Formula  Symmetry  System  measured  Functional  Remark  E_vac − E_CBM [eV]
w-boron nitride  P63mc  (10-10) surface plane, t_film = 8.8 Å  BN (cubic, F-43m): electron affinity -0.3 eV  optB88-vdW  -  2.8
InAs  -  (10-10) film, about 8 Å thick, with Sb for the outermost As  -  HSE06@PBE  -  3.8
RbLiS  P4/nmm  (100) surface, 6.5 Å film  -  PBE  -  1.5
Cd2AsCl  P3m1  (11-20) surface plane, t_film = 6.6 Å  -  PBE+D3  -  4.2
cinnabar cadmium(II) telluride  -  (10-10) surface plane, t_film = 17.0 Å  CdTe (zinc blende, F-43m): electron affinity 4.28 eV (300 K)  PBEsol  -  4.1
vacancy-ordered double perovskite cesium hexabromostannate(IV)  -  (111) surface plane, t_film = 12.5 Å  -  PBEsol  -  4.7
MgO  -  (001) film, about 10 Å thick, with Ge for the outermost Mg  -  optB86b-vdW  -  3.4
Ga2AlP3  Imm2  (100) surface plane, t_film = 5.8 Å  -  HSE06@PBE  -  4.9
In5As4Sb  I-4m2  (100) surface plane, t_film = 4.4 Å  -  PBEsol  -  3.7
SbInSeTe2  -  neutral V_Te center (next to 3 Sb) in a sheet, cell size N_atoms = 35  -  optB88-vdW  doubtful  4.4
wurtzite AlN  P63mc  (10-10) surface, 8.1 Å film  AlN (P63mc): electron affinity 1.9 eV  rSCAN  -  2.9
InAlAsSb  R3m  (11-20) surface plane, t_film = 6.5 Å  -  PBE+D3  -  4.5